DFT results

At the DFT-PBE level, TaFeAs (Pnma, #62) shows a density of 12.35 g/cm3, an energy above the lowest-energy combination of other phases of -24 meV atom⁻¹, an atomisation energy per atom of 5.73 eV atom⁻¹ and an electronic DOS g(EF) of 0.30 per eV per atom.
According to r2SCAN+rVV10, LaZnNS (R3m, #160) has a density of 4.45 g/cm3 and an atomisation energy per atom of 4.66 eV atom⁻¹.
At the DFT-r2SCAN level, CsMnO2 (I-42d, #122) shows a density of 4.87 g/cm3, an atomisation energy per atom of 4.25 eV atom⁻¹ and an electronic DOS g(EF) of 0.329 per eV per atom.
At the r2SCAN+U level, FeCrO3 (R3c, #161) shows a density of 5.22 g/cm3 and an energy above the lowest-energy combination of other phases of 8 meV atom⁻¹. Experiment gives FeCrO3 (R-3c) a density of 5 g/cm³.
At the r2SCAN+U level, MgThI5Br (P1, #1) (spin-unpolarized) shows a density of 4.19 g/cm3.
At the r2SCAN+U+rVV10 level, WBI2Cl4 (Pmma, #51) shows a density of 3.99 g/cm3 and an energy above the lowest-energy combination of other phases of 34 meV atom⁻¹.
According to r2SCAN+U, K11LiMn4O16 (I-42m, #121) has a density of 2.84 g/cm3 and an energy above the lowest-energy combination of other phases of 7 meV atom⁻¹.
At the r2SCAN+U+rVV10 level, NiMn2Cl6 (P-1, #2) shows a density of 3.34 g/cm3 and an energy above the lowest-energy combination of other phases of 38 meV atom⁻¹.
At the r2SCAN+rVV10 level, PbTa2O5F2 (Fmm2, #42) shows a density of 9.03 g/cm3, an energy above the lowest-energy combination of other phases of 80 meV atom⁻¹ and an atomisation energy per atom of 6.48 eV atom⁻¹.
According to rev-vdW-DF2, TlSO3F (P21/m, #11) has a density of 4.96 g/cm3 and an energy above the lowest-energy combination of other phases of -67 meV atom⁻¹.
At the r2SCAN+rVV10 level, Bi2InTe3Cl3 (Cm, #8) shows a density of 5.62 g/cm3, an energy above the lowest-energy combination of other phases of 56 meV atom⁻¹ and an atomisation energy per atom of 2.87 eV atom⁻¹.
According to DFT-r2SCAN, Hf2Al3 (Fdd2, #43) has a density of 8.10 g/cm3, an energy above the lowest-energy combination of other phases of 13 meV atom⁻¹, an atomisation energy per atom of 5.18 eV atom⁻¹ and an electronic DOS g(EF) of 0.45 per eV per atom. Measurements on Hf2Al3 (Fdd2) find a density of 8.036 g/cm³ (X-ray).
According to DFT-r2SCAN, LiCrVF6 (P42nm) has a density of 3.74 g/cm3, an energy above the lowest-energy combination of other phases of -8 meV atom⁻¹ and an atomisation energy per atom of 4.80 eV atom⁻¹.
At the DFT-r2SCAN level, CsIrO4 (I41/amd, #141) shows a density of 5.20 g/cm3, an energy above the lowest-energy combination of other phases of 128 meV atom⁻¹ and an atomisation energy per atom of 4.08 eV atom⁻¹.
According to r2SCAN+U+rVV10, CsCrVCl6 (P3m1, #156) has a density of 2.86 g/cm3 and an energy above the lowest-energy combination of other phases of 37 meV atom⁻¹.
According to DFT-r2SCAN, CuO (C2/c, #15) has a density of 6.79 g/cm3, an energy above the lowest-energy combination of other phases of 88 meV atom⁻¹ and an atomisation energy per atom of 4.04 eV atom⁻¹. When CuO (monoclinic, C2/c) is measured, the cohesive energy is 3.8272 eV per atom (0 K). When CuO (tenorite, C2/c) is measured, the density is 6.509 g/cm³ (299 K, X-ray density).
At the DFT-r2SCAN level, Cs3AuPb4 (Pmmn, #59) shows a density of 6.46 g/cm3, an energy above the lowest-energy combination of other phases of -34 meV atom⁻¹ and an atomisation energy per atom of 2.49 eV atom⁻¹.
According to DFT-r2SCAN, B2S2O9 (C2, #5) has a density of 2.65 g/cm3, an energy above the lowest-energy combination of other phases of -57 meV atom⁻¹ and an atomisation energy per atom of 5.11 eV atom⁻¹.
According to DFT-r2SCAN, Hg2SO4 (I-4m2, #119) has a density of 6.36 g/cm3, an energy above the lowest-energy combination of other phases of 128 meV atom⁻¹ and an atomisation energy per atom of 3.10 eV atom⁻¹.
At the r2SCAN+U level, LiFeRuO4 (Imma, #74) shows a density of 5.09 g/cm3 and an energy above the lowest-energy combination of other phases of 57 meV atom⁻¹.
According to DFT-r2SCAN, Na3MoS3 (C2/m) has a density of 2.70 g/cm3 and an atomisation energy per atom of 3.59 eV atom⁻¹.
At the r2SCAN+U level, CrVO4 (P2/c) shows a density of 4.81 g/cm3 and an energy above the lowest-energy combination of other phases of 46 meV atom⁻¹.
At the r2SCAN+rVV10 level, CsMn4As3 (P4/mmm, #123) shows a density of 5.18 g/cm3, an energy above the lowest-energy combination of other phases of -60 meV atom⁻¹ and an atomisation energy per atom of 3.56 eV atom⁻¹.
At the DFT-r2SCAN level, CsCrO3Cl (Pnma, #62) shows a density of 3.41 g/cm3, an energy above the lowest-energy combination of other phases of -5 meV atom⁻¹ and an atomisation energy per atom of 4.24 eV atom⁻¹.
At the r2SCAN+rVV10 level, CsPaS3 (Pnma) shows a density of 4.91 g/cm3, an energy above the lowest-energy combination of other phases of 58 meV atom⁻¹ and an atomisation energy per atom of 5.16 eV atom⁻¹.
At the DFT-r2SCAN level, KCdTl (Pnma, #62) shows a density of 6.01 g/cm3, an energy above the lowest-energy combination of other phases of 19 meV atom⁻¹, an atomisation energy per atom of 1.48 eV atom⁻¹ and an electronic DOS g(EF) of 0.37 per eV per atom.
At the DFT-r2SCAN level, Sn (C2/m, #12) shows a density of 5.77 g/cm3, an atomisation energy per atom of 3.19 eV atom⁻¹ and an electronic DOS g(EF) of 0.163 per eV per atom. In the lab, Sn (I41/amd) shows a cohesive energy of 301.2 kJ/mol, or 3.122 eV per atom (enthalpy of atomisation). In the lab, Sn (β (white), I41/amd) shows a density of 7290 kg/m³ (293 K).
At the DFT-PBE level, Eu2AuAs (Fm-3m, #225) shows a density of 9.25 g/cm3, an energy above the lowest-energy combination of other phases of 60 meV atom⁻¹, an atomisation energy per atom of 3.49 eV atom⁻¹ and an electronic DOS g(EF) of 0.22 per eV per atom.
At the DFT-r2SCAN level, ScTa3N4 (P63/mmc) shows a density of 12.46 g/cm3, an energy above the lowest-energy combination of other phases of 20 meV atom⁻¹, an atomisation energy per atom of 7.47 eV atom⁻¹ and an electronic DOS g(EF) of 0.019 per eV per atom.
According to DFT-r2SCAN, Zr3CoZn2 (P4/mmm, #123) has a density of 7.22 g/cm3, an energy above the lowest-energy combination of other phases of 13 meV atom⁻¹, an atomisation energy per atom of 4.43 eV atom⁻¹ and an electronic DOS g(EF) of 0.46 per eV per atom.
At the DFT-r2SCAN level, AgTaF6 (Fm-3m, #225) shows a density of 4.05 g/cm3, an energy above the lowest-energy combination of other phases of 16 meV atom⁻¹ and an atomisation energy per atom of 4.96 eV atom⁻¹.
At the r2SCAN+rVV10 level, RbMgBr3 (P63/mmc) shows a density of 3.82 g/cm3, an energy above the lowest-energy combination of other phases of -17 meV atom⁻¹ and an atomisation energy per atom of 3.26 eV atom⁻¹.